{"formula": "gaseous Zn(C8H14NO)2 (C8H14NO has SMILES CCCN=C(C)C=C(C)[O-])", "case": "from the crystal with space group C2, 2 formula units per primitive cell", "xc": "rev-vdW-DF2", "lowest ω_harm [cm^-1]": 18}
{"formula": "gaseous Co(cod)(C5H5)", "case": "from the crystal with space group P21/c, 4 formula units per primitive cell", "xc": "rev-vdW-DF2", "lowest ω_harm [cm^-1]": 11}
{"formula": "gaseous OsC8F6HN2O3, the monomer of Os2(C5HF6N2)2(CO)6 (C5HF6N2 has SMILES FC(F)(F)c1cc(C(F)(F)F)[n-]n1)", "case": "from the P-421m crystal, 2 f.u. per primitive cell", "xc": "rev-vdW-DF2", "lowest ω_harm [cm^-1]": 14}